Computed values

With hybrid DFT (HSE06), we obtain for a complex of hafnium-site niobium and an oxygen interstitial (Nb_Hf–O_i) in baddeleyite-type hafnium oxide (charge -2, spin 1/2, about C1 symmetry, nucleus: Hf with 7 O at 2.03 to 2.33 Å, 3.41 Å from the atom with the most spin) a Voronoi atomic spin population ρ of 0.003 electrons and a Nd↑ − Nd↓ in the atom's PAW sphere of 0.003 electrons.